DFT results

r2SCAN run on CuMn₃Ni₂O₂₄P₆ [R3, No. 146] (remark: the magnetic order is undecided) finished: net spin moment = 0.1 μB/atom